{"formula": "MnIr5", "sg": "P2/m", "case": "element: Ir", "xc": "DFT (r2SCAN)", "average screening-induced shift of the iridium 4f7/2 level [eV]": -0.05}